First-principles data

MoSn<sub>2</sub>S<sub>6</sub> (space group C2/m), under biaxial strain of -1.2% in the (001) plane by rev-vdW-DF2 → calculated electronic band gap 0.00 eV